Simulation summary

## tetragonal CuAu<sub>2</sub>Hg<sub>2</sub> (I4/mmm, no. 139)
r2SCAN results
theoretical density: 14.91 g/cm³

## monoclinic KBa<sub>14</sub>LaSc<sub>16</sub>O<sub>40</sub> (Pm, no. 6)
r2SCAN results
theoretical density: 5.14 g/cm³
energy of cohesion: 6.35 eV per atom